Calculated properties

crystal  space group  theory  result
Na2MgSiS4  C2/c, no. 15  r2SCAN+rVV10  E_form -1.27 eV per atom
Cu13Cd2Sn3  I-4m2  r2SCAN  mean atomic volume 14.2 A^3/atom